Calculations on rhombohedral Mo2SnN [R3m] with PET-OMat-S (machine-learned potential) yield a formation energy from the elements of 0.0 eV/atom.
With r2SCAN meta-GGA, we obtain for tetragonal Mn2GaBi3 [P-4m2] a formation energy from the elements of 0.1 eV/atom.
Calculations on hexagonal BaCaAs2 [P-6m2] with DFT (PBEsol) yield a formation energy from the elements of -1.1 eV/atom.
With DFT (PBEsol), we obtain for cubic MgZr2In [Fm-3m] a formation energy from the elements of -0.1 eV/atom.